Calculated properties

We ran r2SCAN on monoclinic Ca2Ta2O7 [#4] and found that its calculated band gap is 3.93 eV.

We ran r²SCANh on monoclinic TlSr7Ag8SiO4(AsO4)7 [#8] and found that its formation energy is -1.78 eV/atom.

When rhombohedral Ba4HfO6 [#167] is calculated with PBEsol, the calculated band gap is 3.13 eV.

When Ca2Ti3Ge4 [P21/c] is calculated with PBEsol, the formation energy is -0.67 eV/atom.